Simulation summary

1. amorphous oxide with a metal composition of In:Ga:Zn = 1:2:1, Ga atom (bonded to 4 O at 1.81 to 1.92 Å), defect-free, quenched sample 7: LAK on r2SCAN geometries (remark: such values missed their lab check; a learned potential made the glass; the sign means little, as η is near 1) quadrupole coupling C_Q of ⁷¹Ga -17.3 MHz
2. amorphous GaZnO_x (Ga/Zn = 2/1), Ga atom (bonded to 4 O at 1.81 to 1.94 Å) (the higher in coupling of 2 such), defect-free, quenched sample 7: r2SCAN with semicore states (remark: such values missed their lab check; a learned potential made the glass) quadrupole coupling C_Q of ⁷¹Ga 23.3 MHz
3. amorphous GaZnO_x (Ga/Zn = 5/1), Ga atom (bonded to 5 O; 3.04 Å from the defect) at an O vacancy holding two H (charge +2; as one H on metal and a hydroxyl; the missing O was bonded to 3 Ga; nearest metals Ga at 1.6 Å, Ga at 2.6 Å, Ga at 3.0 Å, Ga at 3.3 Å and Ga at 3.3 Å): r2SCAN (remark: such values missed their lab check; a learned potential made the glass) quadrupole coupling C_Q of ⁷¹Ga -15.4 MHz, field-gradient asymmetry η 0.28
4. Ga2O3 (amorphous), Ga atom (bonded to 5 O; 3.74 Å from the defect) at interstitial H (charge -1; as H on metal; nearest metals Ga at 1.6 Å, Ga at 2.3 Å, Ga at 3.0 Å, Ga at 3.1 Å and Ga at 3.2 Å): LAK on r2SCAN geometries (remark: such values missed their lab check; a learned potential made the glass; usually not the lowest form at this charge) quadrupole coupling C_Q of ⁷¹Ga -15.8 MHz
5. underdense amorphous InGaZnO4 of density 5.24 g/cm³, Ga atom (neighbours O at 1.82, 1.90, 1.91 and 2.31 Å; H at 1.64 Å; nearest metal In at 3.02 Å; 1.64 Å from the defect) at an O vacancy holding two H (charge 0; as two H on metals; the missing O was bonded to 1 In, 1 Ga and 1 Zn; nearest metals Ga at 1.7 Å, Zn at 2.0 Å, In at 2.6 Å, Zn at 3.0 Å and In at 3.6 Å): LAK on r2SCAN geometries (remark: such values missed their lab check; a learned potential made the glass; includes a lasting rearrangement of the glass) quadrupole coupling C_Q of ⁷¹Ga -12.3 MHz, field-gradient asymmetry η 0.62
6. amorphous InGaO_x (In/Ga = 1/2), Ga atom (bonded to 4 O; to 5 O without the defect; 2.34 Å from the defect) at an O vacancy holding one H (charge -1; as H on metal; the missing O was bonded to 2 In and 2 Ga; nearest metals In at 1.8 Å, Ga at 2.0 Å, In at 2.1 Å, Ga at 2.5 Å and Ga at 3.7 Å): LAK on r2SCAN geometries (remark: such values missed their lab check; a learned potential made the glass; metals trap two of the electrons, and in HSE06 such forms are almost never as stable as charge +1) quadrupole coupling C_Q of ⁷¹Ga 21.8 MHz
7. amorphous In-Ga-Zn oxide (In:Ga:Zn = 1:4:1), Ga atom (bonded to 4 O at 1.82 to 1.89 Å) (the lower in coupling of 2 such), defect-free, quenched sample 6: r2SCAN with semicore states (remark: such values missed their lab check; a learned potential made the glass) quadrupole coupling C_Q of ⁷¹Ga -23.4 MHz
8. amorphous oxide with a metal composition of In:Ga:Zn = 3:2:1, Ga atom (bonded to 5 O; 3.97 Å from the defect) at an O vacancy (charge 0; the missing O was bonded to 3 In and 1 Ga; nearest metals Ga at 1.6 Å, In at 2.0 Å, In at 2.6 Å, In at 2.6 Å and In at 3.6 Å): LAK on r2SCAN geometries (remark: such values missed their lab check; a learned potential made the glass) quadrupole coupling C_Q of ⁷¹Ga -13.9 MHz
9. amorphous InGaO_x (In/Ga = 1/1), Ga atom (bonded to 4 O; 3.93 Å from the defect) at an O vacancy holding two H (charge 0; as two H on metals; the missing O was bonded to 2 In and 2 Ga; nearest metals Ga at 2.2 Å, Ga at 2.2 Å, In at 2.3 Å, In at 2.8 Å and In at 3.4 Å): LAK on r2SCAN geometries (remark: such values missed their lab check; a learned potential made the glass) quadrupole coupling C_Q of ⁷¹Ga 10.0 MHz
10. amorphous In-Ga-Zn oxide (In:Ga:Zn = 1:3:6), Ga atom (bonded to 5 O at 1.87 to 2.01 Å), defect-free, quenched sample 7: LAK on r2SCAN geometries (remark: such values missed their lab check; a learned potential made the glass) quadrupole coupling C_Q of ⁷¹Ga -7.9 MHz
11. amorphous In-Ga oxide (In:Ga = 1:5), Ga atom (bonded to 4 O; 3.53 Å from the defect) at an O vacancy holding one H (charge +1; as H on metal; the missing O was bonded to 3 Ga; nearest metals Ga at 1.5 Å, Ga at 1.9 Å, Ga at 3.4 Å, Ga at 3.6 Å and Ga at 3.6 Å): HSE06 on r2SCAN geometries (remark: such values missed their lab check; a learned potential made the glass; includes a lasting rearrangement of the glass) quadrupole coupling C_Q of ⁷¹Ga -24.5 MHz
12. amorphous oxide with a metal composition of In:Ga:Zn = 3:1:1, Ga atom (with a share of the trapped electrons; neighbours O at 1.82, 1.87 and 1.94 Å; nearest metal In at 2.59 Å; 2.11 Å from the defect) at an O vacancy holding one H (charge -1; as H on metal; the missing O was bonded to 2 In, 1 Ga and 1 Zn; nearest metals Zn at 2.0 Å, Ga at 2.1 Å, In at 2.3 Å, In at 2.5 Å and In at 3.2 Å): LAK on r2SCAN geometries (remark: such values missed their lab check; a learned potential made the glass; it may ionize in a larger cell; metals trap two of the electrons, and in HSE06 such forms are almost never as stable as charge +1) quadrupole coupling C_Q of ⁷¹Ga 27.2 MHz, field-gradient asymmetry η 0.18
13. amorphous Ga-Zn oxide (Ga:Zn = 1:1), Ga atom (bonded to 4 O; 3.13 Å from the defect) at an O vacancy holding one H (charge -1; as H on metal; the missing O was bonded to 1 Ga and 3 Zn; nearest metals Ga at 1.8 Å, Zn at 2.6 Å, Zn at 2.6 Å, Zn at 2.7 Å and Ga at 2.8 Å): HSE06 on r2SCAN geometries (remark: such values missed their lab check; a learned potential made the glass; metals trap two of the electrons; includes a lasting rearrangement of the glass) quadrupole coupling C_Q of ⁷¹Ga 14.8 MHz